DFT results

[r²SCAN] Ga2Mo2C (P63/mmc, hexagonal): mean Bader basin volume (Mo) = 14.0 Å³, mean Bader basin volume (Ga) = 17.6 Å³, mean Bader basin volume (C) = 9.1 Å³
[r²SCAN] Au4PdBa8 (R-3m, rhombohedral): mean Bader basin volume (Ba) = 43.9 Å³, mean Bader basin volume (Pd) = 45.7 Å³, mean Bader basin volume (Au) = 46.5 Å³
[r²SCAN] InAg3Ca4 (Pmm2, orthorhombic): mean Bader basin volume (Ca) = 16.4 Å³, mean Bader basin volume (Ag) = 37.9 Å³, mean Bader basin volume (In) = 42.0 Å³
[r²SCAN] TaZr3C4 (Pm-3m, cubic): mean Bader basin volume (Zr) = 11.1 Å³, mean Bader basin volume (Ta) = 12.1 Å³, mean Bader basin volume (C) = 13.7 Å³